Computed values

## non-crystalline Zr0.63Al0.22Si0.08Hf0.07O1.89
r2SCAN with HSE06's shift results
remark: a learned potential made the glass
computed Tauc optical gap: 5.23 eV
refractive index (633 nm): 2.047

## amorphous Al59Hf26Si15 oxynitride with 32% N
r2SCAN+rVV10 results
remark: a learned potential made the glass
volumetric mass density: 5.169 g cm⁻³
Young's modulus: 163 GPa
cation coordination number (mean): 4.76
mean nearest-neighbour bond distance: 1.917 Å
formation energy per atom (E_form): -2.65 eV/atom

## non-crystalline Zr0.61La0.24Si0.15O1.88
r2SCAN+rVV10 results
remark: a learned potential made the glass
volumetric mass density: 5.164 g cm⁻³
Young's modulus: 104 GPa
cation coordination number (mean): 6.17
mean nearest-neighbour bond distance: 2.184 Å
formation energy per atom (E_form): -3.59 eV/atom

## amorphous C79H21 at 2.713 g/cm³
r2SCAN+rVV10 results
remark: a learned potential made the glass
Young's modulus: 488 GPa
average coordination number: 3.58
mean nearest-neighbour bond distance: 1.496 Å
formation energy per atom (E_form): 0.388 eV/atom
mean normal stress (positive in compression): 20 GPa

## non-crystalline Sb0.36As0.32Se0.32
r2SCAN+rVV10 results
remark: a learned potential made the glass
volumetric mass density: 5.386 g cm⁻³
Young's modulus: 26.2 GPa
average coordination number: 2.76
formation energy per atom (E_form): -0.0222 eV/atom

## non-crystalline Se0.34Ge0.22Sb0.22Te0.22
r2SCAN with HSE06's shift results
remark: a learned potential made the glass
refractive index (1550 nm): 3.837

## non-crystalline Se0.72Ge0.2In0.08
r2SCAN with HSE06's shift results
remark: a learned potential made the glass; this method failed a lab check: Tauc gap, between like materials
computed Tauc optical gap: 1.74 eV

## amorphous Al72Sr17Si11 oxynitride with 5% N
r2SCAN+rVV10 results
remark: a learned potential made the glass
volumetric mass density: 3.246 g cm⁻³
Young's modulus: 105 GPa
cation coordination number (mean): 4.64
mean nearest-neighbour bond distance: 1.979 Å
formation energy per atom (E_form): -3.11 eV/atom

## amorphous Al67B20Si13 oxide
r²SCAN results
remark: a learned potential made the glass
low-frequency dielectric constant: 7.23

## amorphous Zn62Sn21Si17 oxide
r²SCAN results
remark: a learned potential made the glass
low-frequency dielectric constant: 11.9

## amorphous Zr52Hf37Sc11 oxide
r2SCAN with HSE06's shift results
remark: a learned potential made the glass
computed Tauc optical gap: 5.15 eV
refractive index (633 nm): 2.142

## non-crystalline SnInZnOx (Sn:In:Zn = 68:16:16)
r2SCAN with HSE06's shift results
remark: a learned potential made the glass
refractive index (633 nm): 2.091

## amorphous Al61Hf39 oxide
r2SCAN+rVV10 results
remark: a learned potential made the glass
volumetric mass density: 6.095 g cm⁻³
Young's modulus: 158 GPa
cation coordination number (mean): 5.28
mean nearest-neighbour bond distance: 1.946 Å
formation energy per atom (E_form): -3.43 eV/atom

## non-crystalline In0.72Si0.22Ge0.06O1.64
r2SCAN with HSE06's shift results
remark: a learned potential made the glass
refractive index (633 nm): 1.939

## non-crystalline aluminum lanthanum oxynitride (La/(Al+La) = 0.46, N/(N+O) = 0.05)
r2SCAN with HSE06's shift results
remark: a learned potential made the glass
computed Tauc optical gap: 4.78 eV
refractive index (633 nm): 1.894

## non-crystalline Si0.56Mg0.32Al0.12O1.62
r2SCAN+rVV10 results
remark: a learned potential made the glass
volumetric mass density: 2.686 g cm⁻³
Young's modulus: 87.8 GPa
cation coordination number (mean): 4.30
mean nearest-neighbour bond distance: 1.791 Å
formation energy per atom (E_form): -3.00 eV/atom

## amorphous In61Si20Mg19 oxide
r2SCAN+rVV10 results
remark: a learned potential made the glass
volumetric mass density: 5.419 g cm⁻³
Young's modulus: 98.9 GPa
cation coordination number (mean): 5.13
mean nearest-neighbour bond distance: 2.049 Å
formation energy per atom (E_form): -2.24 eV/atom

## non-crystalline Ge0.38Te0.25Se0.23S0.14
r2SCAN+rVV10 results
remark: a learned potential made the glass
volumetric mass density: 4.610 g cm⁻³
Young's modulus: 24.1 GPa
average coordination number: 2.75
mean nearest-neighbour bond distance: 2.478 Å
formation energy per atom (E_form): -0.105 eV/atom

## non-crystalline Zr0.66Si0.15Al0.1Ti0.09O1.95
r2SCAN+rVV10 results
remark: a learned potential made the glass
volumetric mass density: 4.672 g cm⁻³
Young's modulus: 119 GPa
cation coordination number (mean): 5.86
mean nearest-neighbour bond distance: 2.040 Å
formation energy per atom (E_form): -3.47 eV/atom

## amorphous Sn80In15Ga5 oxide
r2SCAN+rVV10 results
remark: a learned potential made the glass
volumetric mass density: 6.604 g cm⁻³
Young's modulus: 127 GPa
cation coordination number (mean): 5.81
mean nearest-neighbour bond distance: 2.076 Å
formation energy per atom (E_form): -1.76 eV/atom

## non-crystalline Si0.62Y0.38O1.81
r2SCAN with HSE06's shift results
remark: a learned potential made the glass
computed Tauc optical gap: 6.44 eV
refractive index (633 nm): 1.689

## non-crystalline Se0.8S0.15As0.05
r2SCAN+rVV10 results
remark: a learned potential made the glass
volumetric mass density: 3.925 g cm⁻³
Young's modulus: 11.4 GPa
average coordination number: 2.05
mean nearest-neighbour bond distance: 2.325 Å
formation energy per atom (E_form): 0.0884 eV/atom

## non-crystalline lanthanum strontium oxynitride (Sr/(La+Sr) = 0.44, N/(N+O) = 0.23)
r²SCAN results
remark: a learned potential made the glass
low-frequency dielectric constant: 22.7

## a-Co0.65B0.15Hf0.14Cr0.06
r²SCAN results
remark: a learned potential made the glass
volumetric mass density: 9.799 g cm⁻³
average coordination number: 12.1
mean nearest-neighbour bond distance: 2.530 Å
formation energy per atom (E_form): -0.0609 eV/atom

## non-crystalline Ti0.41Sc0.28Hf0.22Al0.09O1.81
r²SCAN results
remark: a learned potential made the glass
low-frequency dielectric constant: 21.9

## amorphous As17S55Te28
r2SCAN+rVV10 results
remark: a learned potential made the glass
Young's modulus: 15.2 GPa
average coordination number: 2.25
formation energy per atom (E_form): 0.0560 eV/atom

## non-crystalline Ti0.78Nb0.22O2.11
r2SCAN+rVV10 results
remark: a learned potential made the glass
volumetric mass density: 4.157 g cm⁻³
Young's modulus: 112 GPa
cation coordination number (mean): 5.67
mean nearest-neighbour bond distance: 1.942 Å
formation energy per atom (E_form): -3.18 eV/atom

## non-crystalline Te0.57Sb0.31As0.12
r2SCAN with HSE06's shift results
remark: a learned potential made the glass
refractive index (1550 nm): 4.985

## amorphous La31.6Mg10.5O57.9
r²SCAN results
remark: a learned potential made the glass
low-frequency dielectric constant: 24.1

## non-crystalline Nb0.63Ta0.29Ti0.08O2.46
r2SCAN+rVV10 results
remark: a learned potential made the glass
volumetric mass density: 5.124 g cm⁻³
Young's modulus: 73.9 GPa
cation coordination number (mean): 5.52
mean nearest-neighbour bond distance: 1.956 Å
formation energy per atom (E_form): -2.92 eV/atom

## non-crystalline Te0.55Sb0.23Ge0.22
r2SCAN with HSE06's shift results
remark: a learned potential made the glass; this method failed a lab check: Tauc gap, between like materials
computed Tauc optical gap: 0.477 eV

## non-crystalline Sb0.39S0.32Ge0.29
r2SCAN with HSE06's shift results
remark: a learned potential made the glass
refractive index (1550 nm): 4.448